With DFT-HSE06, we obtain for SrCa8Bi6(10-11) surface in R-3, no. 148 (14.8 Å film) a theoretical smallest direct gap of 0.856 eV.
With v2-sregTM, we obtain for MoSi2-type Au2Al in I4/mmm, no. 139 a density of states N(E) averaged over approximately EF ± 0.4 eV of 0.238 states/eV per atom.
With HSE12, we obtain for KCN(010) surface in Cc, no. 9 (6.5 Å film) an electron affinity (EA) of 0.55 eV.
With DFT-PBEsol, we obtain for Al at the Fe position in Nb2Fe3Co in P6_3/mmc, no. 194 (1 in 18) a ΔE_sub of -0.54 eV.
With DFT-PBEsol, we obtain for Y at the Zr position in ZrMoAl6 in P4/mmm, no. 123 (1 in 4) a ΔE_sub of 0.95 eV.
With DFT-PBEsol, we obtain for A15 V3Pd in Pm-3n a density of states N(E) averaged over approximately EF ± 0.4 eV of 1.339 states/eV per atom.
With DFT-r2SCAN, we obtain for Nb8Ir(100) surface in I4/mmm, no. 139 (9.7 Å film) a mean distance to the closest neighbouring atom of 2.742 Å, a slab thickness between the outermost nuclei of 7.943 Å and a separation of the closest pair of atoms of 2.680 Å.
With PET-OMAD-S (machine-learned potential), we obtain for a neutral C-on-Ge antisite in GeSi3C in R-3m (40-atom cell, from the pure elements) a ΔEf of 3.69 eV.
With DFT-PBEsol, we obtain for K2MgGeSe4 in I-42m, no. 121 a G_VRH of 13.71 GPa, a VRH Young's modulus of 34.67 GPa, a c11 of 43.28 GPa, a c12 of 12.52 GPa and a c13 of 10.26 GPa.
Calculations on MnFeGe(010) surface in Pmmn, no. 59 (3.8 Å film) with DFT-HSE06 yield a largest on-site spin moment of 4.253 μB.
Calculations on Pb at the Mg position in CaMg2Ir in Cmcm, no. 63 (1 in 16) with DFT-PBEsol yield a ΔE_sub of 0.02 eV.
With MACE-MPA-0 (machine-learned potential), we obtain for AgCu5 in Amm2, no. 38 a lowest q = 0 optical phonon frequency ν_opt (minus sign if imaginary) of 69.15 1/cm.
With EV93, we obtain for the (110) surface of Y4AgAl3 in P4/mmm (7.5 Å film) a density of states N(E) averaged over approximately EF ± 0.2 eV of 1.037 states/eV per atom.
With DFT-r2SCAN, we obtain for a neutral Sc vacancy (5-fold site) in Sc3Pd2 in R-3, no. 148 (30-atom cell) a density of states N(E) averaged over approximately EF ± 0.4 eV of 0.975 states/eV per atom.
Calculations on FeNi4Zn3 in P4/mmm, no. 123 with PBEsol+DMFT yield a largest long-lived d-shell local moment in the paramagnetic state of 2.303 μB and a largest equal-time local magnetic moment of any d shell of 2.623 μB.
Calculations on ScZn3AlO6 in R3m, no. 160 with HISS yield a theoretical widest gap in the density of states around EF of 4.841 eV and a theoretical HOMO-LUMO gap of 4.841 eV.
Calculations on GaAl2AsSb2(100) surface in I-4m2, no. 119 (10.6 Å film) with DFT-PBEsol yield a surface energy per unit area of 0.64 J/m2.
With TM, we obtain for a neutral O vacancy (site 1 of 3) in Mn4SnO8 in C2/m, no. 12 (26-atom cell) (remark: not the ground state) a net magnetic moment of the simulation cell (spin only) of 32 μB and a largest on-site spin moment of 3.733 μB.
Calculations on a neutral O vacancy (site 1 of 3) in ordered Ba0.5Sr0.5Ga2O4 in Imm2, no. 44 (28-atom cell) with DFT-r2SCAN yield a mean outward NN displacement Δr around the defect of -0.224 Å and a max. displacement of host atoms of 0.338 Å.
With DFT-PBEsol, we obtain for ordered AgInS1.5Te0.5 in C2, no. 5 a bulk modulus of 56 GPa.
With DFT-HSE06, we obtain for Se at the O position (site 1 of 2) in SiO2 in Ibam, no. 72 (4.17% Se) a theoretical widest gap in the density of states around EF of 5.438 eV and a theoretical HOMO-LUMO gap of 5.438 eV. When undoped SiO2 (phase not stated) is measured, the band gap is 8.8 eV (approximate value).
With r²SCAN+rVV10, we obtain for Cu at the Ni position in Ca4Ni in R-3m, no. 166 (1 in 7) a ΔE_sub of 0.00 eV.
With DFT-r2SCAN, we obtain for Ni at the Al position in Ca2Zn3Ga4Al in P-4m2, no. 115 (1 in 4) a cell length a of 4.105 Å, a c-axis lattice parameter of 11.09 Å, a doped-site bond distance d_avg, averaged over the 8 nearest neighbours of 2.648 Å and a relative change in volume per atom of -0.895 %.
Calculations on Ir substituting for Bi in Bi2Si3O9 in P63/m (1 in 4) with vdW-DF-cx (remark: doubtful: it includes the strain energy of another functional's geometry) yield a ΔE_sub of 4.10 eV.
With DFT-r2SCAN, we obtain for bct Sn(101) surface in I4/mmm, no. 139 (12.8 Å film) (remark: doubtful) a surface energy per unit area of 0.34 J/m2. When Sn (I41/amd) is measured, the mean surface energy is 0.68 J/m² (polycrystal).
With DFT-PBEsol, we obtain for MnFe3Ni2 in C2/m, no. 12 (remark: doubtful) an average volume per atom of 10.6 Å³/atom.
With DFT-PBEsol, we obtain for TiAuAl in P-6m2 a density of states N(E) averaged over approximately EF ± 0.2 eV of 0.807 states/eV per atom, an average vF of 3.035 10⁵ m/s, a G_VRH of 66.73 GPa, a VRH Young's modulus of 173.2 GPa, a c11 of 260.0 GPa and a c12 of 126.0 GPa.
With DFT-r2SCAN, we obtain for Se at the Br position in Cs2CuBrCl6 in I4/mmm, no. 139 (1 in 4) a doped-site bond distance d_avg, averaged over the 2 nearest neighbours of 2.369 Å and a relative change in volume per atom of -3.477 %.
With DFT-r2SCAN, we obtain for Si substituting for B (site 3 of 3) in AlBAs2 in Cm (1 in 8) a cell length a of 13.09 Å, a unit-cell parameter b of 7.536 Å, a c-axis lattice parameter of 6.420 Å, a doped-site bond distance d_avg, averaged over the 4 nearest neighbours of 2.381 Å and a relative change in volume per atom of 2.463 %.
With DFT-r2SCAN, we obtain for LiBa2Sr2Bi3O12 in Fmmm, no. 69 a me* of 0.32 m_0.
With DFT-PBEsol, we obtain for a (010) thin film of Ag5Cu (about 8 Å thick ({11-20} on the underlying hexagonal axes), with Zn for the outermost Ag) a mean distance to the closest neighbouring atom of 2.583 Å, a thickness between the outermost atoms of 6.736 Å and a substituent–host NN distance in the slab of 2.504 Å.
With DD-RSH-CAM, we obtain for Sn3PtS6Se2 in P3m1, no. 156 a theoretical widest gap in the density of states around EF of 1.139 eV and a theoretical HOMO-LUMO gap of 1.139 eV.